Task: estimate the PET-OMat-S (machine-learned potential) result for TaMnNi6 in P4/mmm.
Answer: lowest optical phonon at the zone centre (negative if imaginary) 128.4 cm⁻¹

Task: estimate the PBEsol result for FePdAl₂ in P4/mmm, No. 123 (remark: without LO-TO splitting).
Answer: highest zone-center phonon 427 cm⁻¹

Task: estimate the r2SCAN result for Mo2Co3Ag2 in R3m (on the lattice of Ti2Co3Ag2).
Answer: density of states within about 0.2 eV of the Fermi level 0.786 states/eV per atom, spin polarisation near the Fermi level -25.06 % and largest spin moment on one atom 2.055 μB

Q: What does PET-OMat-S (machine-learned potential) give for LuPt2Ge2 in I4/mmm?
A: The highest zone-centre vibration of the computed cell is 280.2 cm⁻¹.

Task: estimate the r2SCAN result for NaInSnTe₄ in I4̄, No. 82.
Answer: formation energy -0.5 eV per atom

Task: estimate the PBEsol+DMFT result for CrIr₃ in P6₃/mmc, No. 194.
Answer: largest lasting moment of a d shell in the paramagnet 0.403 μB, largest instantaneous moment of a d shell 2.057 μB and mass enhancement of the quasiparticles 1.218

Task: estimate the r²SCAN+rVV10 result for VW₃S₄Te₄ in P3m1, No. 156.
Answer: magnetic moment 0.1 μB per atom

Task: estimate the SevenNet-l3i5 (machine-learned potential) result for Lu₆O₃N₂ in C2/m, No. 12 (remark: without LO-TO splitting).
Answer: highest zone-center phonon 464 cm⁻¹